Computed values

Crystal; Symmetry; Functional; Remark; Mixing energy relative to ScAl2 and ScGa2 in the Fd-3m structure [meV per atom]
ScAlGa; Imma; LDA; doubtful: it includes the strain energy of another functional's geometry; -26.33